First-principles data

HSE06 on r2SCAN geometries gives an In atom (neighbours O at 2.04, 2.10, 2.14, 2.16 and 2.20 Å; nearest metal In at 3.15 Å; 4.57 Å from the defect) at an O vacancy holding two H (charge +1; as H2; the missing O was bonded to 2 In, 1 Ga and 1 Zn; nearest metals Zn at 2.2 Å, Ga at 2.3 Å, In at 2.6 Å, In at 2.6 Å and Ga at 3.2 Å) in low-density a-InGaZnO₄ (ρ = 4.75 g/cm³) (remark: a learned potential made the glass; this form is never the stable one in HSE06) an atomic s spin population ρs in the PAW sphere of 0.001 electrons, a p component of the local spin magnetization in the PAW sphere of 0.001 electrons and a d-orbital spin population in the atom's PAW sphere of 0.000 electrons.